{"formula": "O3* dissociation to O2* + O* on Cl/Rh(111) with 4.0 Cl atoms/nm²", "case": "1.01 nm² cell", "xc": "RPBE//rev-vdW-DF2", "remark": "a stray imaginary mode, so a lower structure may lie near; any barrier to entering the layer is left out; no saddle was found on the path", "E_max(proposed path) − E(gas-phase reactant) [eV]": -1.31}